{"compound": "trigonal Mg4O5H2", "space_group": "P-3m1", "method": "r2SCAN+rVV10", "shear modulus μ [GPa]": 80, "elastic modulus (E) [GPa]": 191}